* single Cu adatom on Ta(110) with In in a quarter of its top layer: r2SCAN+rVV10 (remark: the added element's arrangement is assumed) distance to the nearest Ta atom (at the easiest hop's saddle) 2.43 Å, height above the clean surface's outermost atom (at the easiest hop's saddle) 1.58 Å, Bader charge (at the easiest hop's saddle) -0.29 e, magnitude of its Hirshfeld spin moment (at the easiest hop's saddle) 0.00 μB
* one Si adatom on pristine θ-TaN(0001) with Ta termination: rev-vdW-DF2 distance to the nearest Ta atom (at the easiest hop's saddle) 2.53 Å, height above the clean surface's outermost atom (at the easiest hop's saddle) 1.97 Å, Bader charge (at the easiest hop's saddle) -0.62 e, magnitude of its Hirshfeld spin moment (at the easiest hop's saddle) 0.00 μB